Computed values

InGaZnO4 in a low-density amorphous state at 4.75 g/cm³, O atom (neighbours Zn at 2.01 Å (which has 4 O), Ga at 2.02 Å (3 O), In at 2.21 Å (5 O), In at 2.21 Å (4 O); 2.51 Å from the defect) at an O vacancy (charge 0; the missing O was bonded to 2 In and 1 Ga; nearest metals Ga at 1.4 Å, In at 1.7 Å, In at 2.3 Å, Ga at 3.3 Å and Zn at 3.8 Å) by LAK on r²SCAN geometries (remark: such values missed their lab check; a learned potential made the glass) => ¹⁷O C_Q 2.46 MHz, asymmetry parameter of the nuclear quadrupole interaction 0.68